Calculated properties

With rev-vdW-DF2, we obtain for the dissociation of adsorbed Ir(CH₂CHCH₂)(CO)₃ into adsorbed Ir(CH₂CHCH)(CO)₃ and H on CO-precovered Ir(111) (5.6 CO per nm²) (slab cell with a surface area of 1.61 nm²) (remark: the barrier may be far too high, as the path may not begin at the reactant's lowest pose) a C-H separation at the saddle point for the dissociating bond of 1.57 Å, an absolute value of the transition-state imaginary frequency, frozen slab of 583 cm⁻¹, a net atomic Bader charges summed over the adsorbate in the transition state of -0.37 e and a ZPE correction to the forward barrier of -0.16 eV.